Computed values

formula; space group; system; functional; remark; result
gas-phase reaction CH3CH(CH3)CHC(CH3)CH3 → CH3C(CH3)CHC(CH3)CH3 + H; -; -; a collision-limit estimate on ωB97M(2)//PBE0-D3(BJ) with Lindemann falloff; not checked against measurements; log10 of an upper bound on the rate constant in s⁻¹ at 300 °C, in 100 Pa of N2 -15.7
zinc-blende Si0.5Ge0.5; F-43m; Ge self-interstitial (Ge_i), an ordered alloy, charge +1, spin 1/2, about Cs symmetry, nucleus: Ge with 4 Si at 2.40 to 2.43 Å, 3.18 Å from the atom with the most spin, mean of 2 alike; HSE06; "this charge is never the stable one; the isotropic part lacks core polarization"; "isotropic ⁷³Ge hyperfine constant -14.2 MHz; anisotropic ⁷³Ge hyperfine coupling constant b (A∥ = a + 2b) -0.61 MHz"